Simulation summary

Cu(111) (clean surface), ordered monolayer of the thiol C11H24OS (R-SH → RS* + ½ H2, R = 11-hydroxyundecyl), Γ = 3.64 molecules nm⁻², 1/cell by rev-vdW-DF2 (remark: not checked against measurements) → bare-surface work function Φ0 5.07 eV
bare Mo(110), ordered monolayer of the phosphonic acid C18H39O3P (R-PO(OH)2 → RPO3* + H2, R = octadecyl), 4.77 molecules per nm², 1 per cell by optB88-vdW on rev-vdW-DF2 geometries (remark: not checked against measurements; noisy by about 0.05 eV) → bare-surface work function Φ0 4.85 eV